Calculated properties

When tetragonal Pt-Au compound PtAu [#123] is calculated with PW91, the mixing energy relative to Pt and Au in the Fm-3m structure is 98.43 meV atom⁻¹.